triclinic WSe6ICl6 in P-1, neutral antisite Cl on the Se sublattice (site 3 of 3), 28-atom cell, chemical potentials of the pure elements | HSE06+D3(BJ) (remark: doubtful: it includes the strain energy of another functional's geometry) | E_form -0.31 eV
monoclinic barium indate (Ba2In2O5) in C2/c, neutral Ba vacancy defect (site 2 of 2), 36-atom cell, chemical potentials of the pure elements | r²SCAN+D3(BJ) | E_form 9.20 eV
orthorhombic Ga3InP3Sb in Pmm2, neutral Ga interstitial, 32-atom cell, chemical potentials of the pure elements | DFT (LDA) (remark: doubtful: it includes the strain energy of another functional's geometry) | E_form 2.31 eV
La2Ni4GaSi3 in P-4m2, neutral Ga-on-Ni antisite (site 2 of 3), 30-atom cell, from the pure elements | SevenNet-l3i5 (machine-learned potential) | E_form 0.26 eV
sodium hexachloropalladate(IV) (Na2PdCl6), neutral antisite Na on the Pd sublattice in a sheet, 36-atom cell, chemical potentials of the pure elements | DFT (r2SCAN) | E_form 2.77 eV
trigonal ordered SnS1.5Te0.5 in P3m1, neutral S vacancy defect (site 4 of 6), 48-atom cell, chemical potentials of the pure elements | vdW-DF2 (remark: doubtful: it includes the strain energy of another functional's geometry) | E_form 1.05 eV
SrCaNI in P-6m2, neutral I vacancy (next to 6 Sr), 32-atom cell, from the pure elements | MACE-MPA-0 (machine-learned potential) | E_form 3.09 eV
monoclinic cesium scandium copper telluride (CsSc3Cu2Te6) in C2/m, neutral antisite Cu on the Sc sublattice (6-fold site), 36-atom cell, chemical potentials of the pure elements | DFT (PBEsol) | E_form 4.01 eV
Zr2Nb in P4/nmm, neutral Nb vacancy, 24-atom cell, Nb-rich | hybrid DFT (HSE06) (remark: doubtful: it includes the strain energy of another functional's geometry) | E_form 2.14 eV
rhombohedral intermetallic Au4AgZn2Al in R-3m, neutral antisite Au on the Ag sublattice, 32-atom cell, chemical potentials of the pure elements | hybrid DFT (HSE06) (remark: doubtful: it includes the strain energy of another functional's geometry) | E_form 0.06 eV
tetragonal HgAg2GeTe4 in I-4, neutral Hg vacancy defect, 32-atom cell, chemical potentials of the pure elements | DFT (LDA) | E_form 1.02 eV
monoclinic magnesium cadmium zinc telluride (Mg2Cd3ZnTe6) in Cm, neutral antisite Zn on the Mg sublattice (site 2 of 2), 36-atom cell, chemical potentials of the pure elements | DFT (r2SCAN) | E_form 1.09 eV
orthorhombic hafnium tungsten silicide (HfWSi) in Pnma, neutral W vacancy defect, 24-atom cell, chemical potentials of the pure elements | vdW-DF3-opt2 (remark: doubtful: it includes the strain energy of another functional's geometry) | E_form 2.17 eV
SrIr6SiAs3 in P-6m2, neutral As vacancy, 33-atom cell, from the pure elements | PET-OMat-S (machine-learned potential) | E_form 2.08 eV
orthorhombic strontium copper indium sulfide (SrCuInS3) in Cmcm, neutral antisite In on the Sr sublattice, 36-atom cell, chemical potentials of the pure elements | DFT (r2SCAN) (remark: doubtful: it includes the strain energy of another functional's geometry) | E_form 4.38 eV
trigonal intermetallic Mg3Y3AgZn2 in P31m, neutral antisite Zn on the Y sublattice, 27-atom cell, chemical potentials of the pure elements | DFT (r2SCAN) | E_form 1.71 eV
trigonal TiSi3O8 in P3, neutral O vacancy defect (site 1 of 4), 36-atom cell, chemical potentials of the pure elements | hybrid DFT (HSE06) | E_form 5.80 eV
orthorhombic intermetallic Y6Zn5Al in Cmmm, neutral Zn vacancy defect (site 3 of 3), 36-atom cell, chemical potentials of the pure elements | BEEF-vdW (remark: doubtful: it includes the strain energy of another functional's geometry) | E_form 1.42 eV
rhombohedral La8Ge3AsTe4 in R-3m, neutral Ge vacancy defect, 32-atom cell, chemical potentials of the pure elements | PET-OMat-S (machine-learned potential) | E_form 2.35 eV
monoclinic TaSi7C8 in Cm, neutral Si vacancy defect (site 6 of 7), 32-atom cell, chemical potentials of the pure elements | WC (remark: doubtful: it includes the strain energy of another functional's geometry) | E_form 5.76 eV
Hf2Sn2S5Te3 in Cm, neutral Sn interstitial, 36-atom cell, from the pure elements | MACE-MPA-0 (machine-learned potential) | E_form -0.31 eV
tetragonal strontium copper tin germanide (Sr2Cu4SnGe3) in P-4m2, neutral Sn vacancy defect, 40-atom cell, chemical potentials of the pure elements | DFT (PBEsol) | E_form 1.42 eV
monoclinic CsAsH in C2/m, neutral As vacancy defect, 54-atom cell, chemical potentials of the pure elements | MACE-MPA-0 (machine-learned potential) (remark: doubtful: it relaxed to a cell whose proportions differ from the given one's by over 8%) | E_form 1.21 eV
orthorhombic intermetallic HfPd8Al2 in Immm, neutral Al vacancy defect, 33-atom cell, chemical potentials of the pure elements | PET-OMAD-S (machine-learned potential) | E_form 3.63 eV
rhombohedral Sc8P3Te3S in R-3m, neutral antisite Te on the Sc sublattice (5-fold site), 30-atom cell, chemical potentials of the pure elements | SCAN+rVV10 (remark: doubtful: it includes the strain energy of another functional's geometry) | E_form -1.11 eV
orthorhombic MoNbSSe3 in Pmm2, neutral Nb vacancy defect (next to 6 Se), 24-atom cell, chemical potentials of the pure elements | DFT (LDA) (remark: doubtful: it includes the strain energy of another functional's geometry) | E_form 5.00 eV
monoclinic Al6N4PSb in Cm, neutral Al vacancy defect (site 2 of 6), 24-atom cell, chemical potentials of the pure elements | DFT (r2SCAN) | E_form 1.58 eV
monoclinic indium gallium aluminum phosphide (In3Ga4AlP8) in Pm, neutral P vacancy defect (site 2 of 8), 32-atom cell, chemical potentials of the pure elements | DFT (PBEsol) | E_form 3.59 eV
monoclinic Zn3Cd2S3Se2 in Cm, neutral S vacancy defect (next to 1 Cd and 3 Zn), 30-atom cell, chemical potentials of the pure elements | DFT (r2SCAN) | E_form 3.49 eV
orthorhombic Sc5Si2Sb in Fmmm, neutral Sc vacancy defect (4-fold site), 32-atom cell, chemical potentials of the pure elements | DFT (LDA) (remark: doubtful: it includes the strain energy of another functional's geometry) | E_form 1.98 eV
Na2LaYSe4 in P2/m, neutral Na vacancy (site 2 of 2), 32-atom cell, from the pure elements | DFT (PBEsol) | E_form 3.34 eV
monoclinic In3Se2S in C2/m, neutral antisite S on the Se sublattice (site 2 of 2), 36-atom cell, chemical potentials of the pure elements | r²SCAN+D3(BJ) | E_form -0.21 eV